compound & symmetry & experimental value & theory & remark & result \\
\hline
tetragonal HfSiS & P4/nmm & - & r2SCAN+rVV10 & - & magnetic moment 0.00 μB per atom \\
hexagonal HfTaAl$_{3}$C$_{4}$ & P-6m2 & - & DFT-PBE & - & shear modulus 148.1 GPa; Young's modulus 358 GPa \\
rhombohedral Cs$_{2}$NaCeF$_{6}$ & R-3m & - & r2SCAN+U & the magnetic order is undecided & largest atomic moment 0.93 μB; magnetisation 0.06 T; lead of parallel spins over the best other order 0.0 meV per magnetic atom \\
hexagonal Cs$_{2}$AgBi & P6$_{3}$/mmc & - & HSEsol & - & calculated band gap 0.00 eV \\
rhombohedral ZrOS & R-3m & ZrOS (phase not stated): density 4.87 g/cm³ & r2SCAN+rVV10 & - & density 4.59 g/cm³; cohesive energy 6.73 eV/atom \\
tetragonal Pd$_{2}$SeI$_{2}$ & I4$_{1}$/amd & - & hybrid DFT (HSE06) & - & calculated band gap 1.50 eV \\
tetragonal MgCu$_{2}$Au$_{5}$ & P4/mmm & - & DFT (r2SCAN) & - & volume 15.9 Å³ per atom \\
orthorhombic K$_{2}$HgSn & Cmcm & - & DFT (r2SCAN) & - & volume 37.6 Å³ per atom \\
tetragonal Ca$_{3}$GdSi$_{8}$ & P-4m2 & - & DFT (r2SCAN) & - & density 3.42 g/cm³; energy above competing phases 22 meV/atom; cohesive energy 4.42 eV/atom; states at Fermi level 0.25 per eV per atom \\
orthorhombic AgS$_{3}$I & Pmna & - & r2SCAN+rVV10 & - & bulk modulus 23 GPa \\
orthorhombic Sn$_{2}$(BF$_{4}$)F$_{3}$ & Ccc2 & - & r2SCAN+rVV10 & - & formation energy -2.70 eV per atom \\
orthorhombic TlCrF$_{3}$ & C222$_{1}$ & - & r2SCAN+U & - & largest atomic moment 3.06 μB; magnetisation 0.00 T; lead of parallel spins over the best other order -15 meV per magnetic atom \\